DFT results

Compound & Case & Method & Remark & Adsorption energy for molecular (undissociated) adsorption, negative if favorable [eV] \\
\hline
methylated a-SiO$_2$ (SiOCH model) with 2.8 Si-CH$_3$ and 1.4 OH per nm² & (benzene)(1,3-cyclohexadiene)ruthenium adsorbed on a full inhibitor layer of acetic acid (bound by AcOH + OH* → C2H3O2* + H2O; 0.7 per nm²), 1.45 nm² surface unit cell & r2SCAN+rVV10 & not checked against measurements; one patch of a glass that a learned potential made; the slab may have a lower form & -0.60 \\